DFT-PBEsol gives Ag2TaNbO6 [R-3] a bulk modulus B0 of 195 GPa. GFN1-xTB (tight binding) gives Ga2Al2NP3 [Cm] a bulk modulus B0 of 73 GPa.